DFT results

- ordered InSb$_{0.5}$As$_{0.5}$ (P4/mmm, no. 123): RPA@r²SCAN (remark: doubtful: it includes the strain energy of another functional's geometry) alloy formation enthalpy from the Fm-3m parent compounds InAs and InSb 41.26 meV atom⁻¹